DFT results

| crystal | case | method | remark | ΔE_mix vs. isostructural 2D Pt2Se3Te and 2D Pt2S3Te [meV per atom] |
|---|---|---|---|---|
| Pt4Se5STe2 | sheet | PBE | doubtful: it includes the strain energy of another functional's geometry | -0.959 |